r²SCAN gives a neutral Co vacancy (V_Co) in L21 ScCo2Ga (at the Co-rich extreme) a formation energy of 0.4 eV.

r2SCAN+U predicts that a neutral O vacancy (V_O) in NiMnP2O7 (space group C2, No. 5) (at the O-rich extreme) has a formation energy of 4.3 eV.

r²SCAN predicts that a neutral S vacancy (V_S) in RbPt2S3 (space group R-3m, No. 166) (at the S-rich extreme) has a formation energy of 2.7 eV.

r²SCAN gives a neutral O vacancy in Hf7ZrO16 (space group I-4m2) (O-rich) a formation energy of 6.4 eV.